Crystal & Space group & Method & ΔE_f [eV/atom] \\
\hline
Bi2Ge4Te5Se2 & Cm, monoclinic & r2SCAN+D4 & -0.17 \\